First-principles data

Q: What does HSE06 on r2SCAN geometries give for heavily Bi-doped diamond (Fd-3m, doping concentration 1.4 × 10²¹ cm⁻³, 0.781% of C lattice sites) (periodic dopants in charge state q = 0, undoped lattice parameters from r2SCAN, w/o SOC) (remark: not checked against measurements)?
A: The calculated band gap of the undoped host is 5.295 eV.

Task: estimate the LAK on r2SCAN geometries result for O-doped Ge (Fd-3m, 6.8×10²⁰ cm⁻³, 1.56 at.% substitutional O) (periodic array of neutral dopants, at the undoped r2SCAN lattice, site symmetry mm2, no spin-orbit coupling, conduction band edge taken at L) (remark: not checked against measurements).
Answer: calculated band gap of the undoped host 0.754 eV

Task: estimate the LAK on r2SCAN geometries result for hexagonal ZnO (P63mc) in which H substitutes for 1.39% of the O (dopant concentration 5.9×10²⁰ cm⁻³) (periodic dopants in charge state q = 0, undoped lattice parameters from r2SCAN, w/o SOC) (remark: not checked against measurements).
Answer: calculated band gap of the undoped host 1.463 eV

Q: What does HSE06 on r2SCAN geometries give for MgZnO2 (Pmc21) with Mo on 12.5% of the Zn sites (2.6×10²¹ cm⁻³) (ordered alloy, periodic array of neutral dopants, at the undoped r2SCAN lattice, site symmetry m, no spin-orbit coupling) (remark: not checked against measurements)?
A: The calculated band gap of the undoped host is 3.845 eV.

Q: What does TASK on r2SCAN+rVV10 geometries give for Cl-doped 2H-WSe2 (P63/mmc) with 1.56% of Se sites substituted (5.0×10²⁰ cm⁻³) (neutral dopants periodically arranged in the layered bulk, cell fixed to the undoped r2SCAN+rVV10 one, spin-orbit interaction omitted) (remark: not checked against measurements)?
A: The calculated band gap of the undoped host is 1.395 eV.